| Formula | Symmetry | Case | Method | Remark | Result | expt. |
|---|---|---|---|---|---|---|
| Si2Ta2TiZr | I4mm | - | LDA | - | computed energy band gap 0.00 eV | - |
| LaAlSeS | Pm | +0.8% biaxial strain in the (001) plane | PET-OMAD-S (machine-learned potential) | - | E(ε) − E(0) 0.968 meV atom⁻¹; ⟨σ∥⟩ (tension positive) 0.821 GPa | - |
| L12 Co3Nb | Pm-3m | - | HSE06 | - | average volume per atom 11.5 Å3/atom | - |
| HfNiY | P4/nmm | - | r2SCAN+rVV10 | - | ΔEf -0.32 eV per atom | - |
| MoSi2Ta2Zr | Fmm2 | - | HSE06 | - | average volume per atom 16.3 Å3/atom | - |
| wurtzite BP | P63mc | - | r²SCAN | - | Hill shear modulus 175.9 GPa; Young's modulus E in the Hill approximation 392.6 GPa; C11 430.3 GPa; C12 57.10 GPa; C13 19.74 GPa; C33 481.1 GPa | BP (F-43m): shear modulus 136 GPa, Young's modulus 324 GPa |
| KHI2 | I4/mcm | -1.5% biaxial strain in the (001) plane | r²SCAN | without LO-TO splitting | highest-frequency Γ mode without LO–TO splitting 777 cm⁻¹ | - |
| AsFTe | P63mc | - | HSE06 | - | computed smallest direct gap 1.896 eV | - |
| CaSrTe2 | P4/mmm | - | PET-OMat-S (machine-learned potential) | - | lattice thermal conductivity at room temperature, averaged over x, y and z 5.481 W m⁻¹ K⁻¹; in-plane (⊥ c) lattice thermal conductivity at room temperature 5.566 W m⁻¹ K⁻¹; lattice thermal conductivity κL along c at room temperature 5.311 W m⁻¹ K⁻¹; orientation-averaged phonon thermal conductivity at room temperature for isotopically pure material 5.572 W m⁻¹ K⁻¹ | - |
| MgZnGe | F-43m | - | HSE06 | - | bulk modulus K 61 GPa | - |
| HgPb3S2Te2 | P3m1 | on the lattice of Cd3HgS2Te2 | r²SCAN | - | lowest q = 0 optical phonon frequency ν_opt (minus sign if imaginary) -27.82 cm⁻¹ | - |
| YAl | Cmcm | - | SCAN+rVV10 | - | average volume per atom 24.6 Å3/atom | - |